DFT results

At the r²SCAN level, Zr4TiC5 (I4/mmm) shows a unit-cell edge length a of 3.293 angstrom, a lattice parameter c of 23.16 angstrom, a density of 6.254 g cm⁻³, a nearest-neighbor distance averaged over all atoms of 2.266 angstrom and a shortest nearest-neighbor distance of 2.212 angstrom.
According to r²SCAN, C substituting for B in Sc2FeIr5B2 (P4/mbm) (1 in 8) has a unit-cell edge length a of 9.334 angstrom, a lattice parameter c of 3.046 angstrom, a doped-site bond distance d_avg, averaged over the 6 nearest neighbours of 2.184 angstrom and a relative change in mean atomic volume of -0.116 %.
At the r²SCAN level, RuPdO₄ (Cmmm) shows a unit-cell edge length a of 6.339 angstrom, a b of 6.388 angstrom, a lattice parameter c of 3.154 angstrom, a density of 7.059 g cm⁻³, a nearest-neighbor distance averaged over all atoms of 1.933 angstrom and a shortest nearest-neighbor distance of 1.880 angstrom.
At the r²SCAN level, Hf₆NiGa₂ (P-62m) shows a unit-cell edge length a of 7.696 angstrom and a lattice parameter c of 3.345 angstrom.
According to r²SCAN, a Si atom occupying a Ga lattice site in PdNiCuGa (I-4m2) (1 out of 8) has a unit-cell edge length a of 3.838 angstrom, a lattice parameter c of 6.793 angstrom, a doped-site bond distance d_avg, averaged over the 12 nearest neighbours of 2.583 angstrom and a relative change in mean atomic volume of -0.531 %.
According to r²SCAN, an Y atom occupying a Sr lattice site (9-fold site) in Sr₂CuFeO₃S (P4/nmm) (25% Y substitution) has a unit-cell edge length a of 3.915 angstrom and a relative change in mean atomic volume of -1.183 %.
At the r²SCAN level, a W atom occupying a Sc lattice site in ScNiZn₄ (Pmma) (1 out of 4) shows a unit-cell edge length a of 6.566 angstrom, a b of 4.039 angstrom, a lattice parameter c of 6.574 angstrom, a mean shortest interatomic distance from the doping site of 2.337 angstrom and a relative change in mean atomic volume of -3.138 %.
At the r²SCAN level, Mg substituting for Hf in cotunnite HfO2 (Pnma) (1 in 8) shows a unit-cell edge length a of 5.565 angstrom, a b of 3.318 angstrom, a lattice parameter c of 6.464 angstrom, a doped-site bond distance d_avg, averaged over the 9 nearest neighbours of 2.355 angstrom and a relative change in mean atomic volume of 0.402 %.
According to r²SCAN, an As atom occupying a Se lattice site (next to 4 Cd) in Cd₃Hg₃S₄Se₂ (P3m1) (1 out of 6) has a unit-cell edge length a of 4.225 angstrom, a lattice parameter c of 20.88 angstrom, a doped-site bond distance d_avg, averaged over the 4 nearest neighbours of 2.585 angstrom and a relative change in mean atomic volume of -0.156 %.
At the r²SCAN level, an Al atom occupying a B lattice site in Mg₂Rh₅GaB₂ (P4/mbm) (1 out of 8) shows a unit-cell edge length a of 9.387 angstrom, a lattice parameter c of 2.942 angstrom, a doped-site bond distance d_avg, averaged over the 6 nearest neighbours of 2.319 angstrom and a relative change in mean atomic volume of 2.215 %.
At the r²SCAN level, P substituting for Se in Cd3ZnS2Se2 (Cmm2) (1 in 8) shows a unit-cell edge length a of 8.244 angstrom, a b of 8.327 angstrom, a lattice parameter c of 5.885 angstrom, a doped-site bond distance d_avg, averaged over the 4 nearest neighbours of 2.455 angstrom and a relative change in mean atomic volume of -0.790 %.
At the r²SCAN level, Co2AgCu (R-3m) shows a unit-cell edge length a of 2.595 angstrom, a lattice parameter c of 26.49 angstrom, a density of 9.328 g cm⁻³, a nearest-neighbor distance averaged over all atoms of 2.562 angstrom and a shortest nearest-neighbor distance of 2.550 angstrom.
At the r²SCAN level, Zr6RhSb2 (P31m) shows a unit-cell edge length a of 7.869 angstrom and a lattice parameter c of 3.656 angstrom.
According to r²SCAN, Sn substituting for Ga (5-fold site) in La2ZnGa3Al4 (P-4m2) (1 in 12) has a unit-cell edge length a of 4.408 angstrom, a lattice parameter c of 10.61 angstrom, a doped-site bond distance d_avg, averaged over the 5 nearest neighbours of 2.772 angstrom and a relative change in mean atomic volume of 1.578 %.
At the r²SCAN level, Rh₆CuAl₅ (C2/m) shows a unit-cell edge length a of 4.197 angstrom, a b of 12.60 angstrom and a lattice parameter c of 5.942 angstrom.
According to HSE, an Au atom occupying a vanadium lattice site in t-LaVO₄ (1 out of 6) has a unit-cell edge length a of 7.459 angstrom, a lattice parameter c of 6.590 angstrom, a doped-site bond distance d_avg, averaged over the 4 nearest neighbours of 1.911 angstrom and a relative change in mean atomic volume of 1.029 %.